First-principles data

Within DFT-PBEsol, AgAsF4 (space group Pmn21) (on the lattice of AgSbF4) is found to have a mean NN distance of 2.020 angstrom and a mean As-site bond distance (CN = 6) of 2.162 angstrom.